CaEuBeO3 (space group Ama2) by the learned potential PET-OMATPES, at its own relaxed structure and not DFT's -> V_0 (MLIP-relaxed structure) 12.72 A^3/atom, E_f (MLIP energies, MLIP-relaxed geometries) -2.954 eV per atom, formation energy with respect to competing phases, with relaxations and energies from the same ML interatomic potential 138 meV atom⁻¹